Calculated properties

With r2SCAN+rVV10, we obtain for V_Ag^0 in rhombohedral AgK4AsSe (space group #160) (Ag-rich) a defect formation energy of 0.85 eV.
With r2SCAN+rVV10, we obtain for the rhombohedral La8SiTe4S3 (01-12) surface (space group #166) a γ_surf of 0.72 J/m².